Computed values

formula	space group	theory	remark	formation energy [eV/atom]
triclinic Cu3AgSi2S2Se4	No. 1	hybrid DFT (HSE06)	-	-0.44
SrPt3Ga4	P4/mmm	PET-OMat-S (machine-learned potential)	-	-0.73
monoclinic Au6Ag5Sn	No. 12	hybrid DFT (HSE06)	doubtful: it includes the strain energy of another functional's geometry	-0.04
Co4Pt5Ni	P4/mmm	hybrid DFT (HSE06)	doubtful: it includes the strain energy of another functional's geometry	-0.42
monoclinic MgLu2TiO6	No. 14	SevenNet-l3i5 (machine-learned potential)	-	-3.32
cubic Ga4BiSb3	No. 215	hybrid DFT (HSE06)	doubtful: it includes the strain energy of another functional's geometry	-0.19
Ti2GeO6	P42/mnm	r2SCAN+D3(BJ)-ATM	-	-2.82
orthorhombic Ta2WSn	No. 40	DFT (PBEsol)	-	-0.03
hexagonal Ti4C2GeSn	No. 187	r2SCAN+rVV10	-	-0.90
monoclinic NbSn3S8	No. 10	DFT (r2SCAN)	doubtful: it includes the strain energy of another functional's geometry	-0.64
tetragonal RuRh3	No. 139	DFT (r2SCAN)	-	0.03
tetragonal BaPdAlSi2	No. 119	DFT (PBEsol)	-	-0.59
Sr4Cu4Sc3AlN4	I4mm	BLYP	doubtful: it includes the strain energy of another functional's geometry	-0.75
HgSb2	I41/amd	DFT (r2SCAN)	-	0.15
ScAu3	Pmmn	DFT (r2SCAN)	-	-0.69
Sc3Rh2Pt	P4/mmm	DFT (r2SCAN)	-	-1.17
orthorhombic YScAl2O6	No. 31	rMS-RPBEl	doubtful: it includes the strain energy of another functional's geometry	-3.16
monoclinic Ca2Zr3O8	No. 12	DFT-LDA	doubtful: it includes the strain energy of another functional's geometry	-3.76
Mg7In	P-6m2	DFT (PBEsol)	-	-0.04
Fe2IrRh3Pt3	Cm	hybrid DFT (HSE06)	not the ground state; doubtful	-0.25
triclinic HfZrSi4	No. 2	PET-OMAD-S (machine-learned potential)	-	-0.71
monoclinic MoBrCl3	No. 12	hybrid DFT (HSE06)	doubtful: it includes the strain energy of another functional's geometry	-0.83
monoclinic TaTiCo3Ru3	No. 6	SevenNet-0 (machine-learned potential)	-	-0.26
cubic Cu3NiSe4	No. 215	DFT-LDA	doubtful: it includes the strain energy of another functional's geometry	-0.08